First-principles data

Sr2CoO2ClI in I4mm by PBEsol → electronic density of states near the Fermi level (within about 0.2 eV) 0.449 states/eV per atom, spin polarization near EF -79.79 %, largest atomic spin magnetic moment 1.941 μB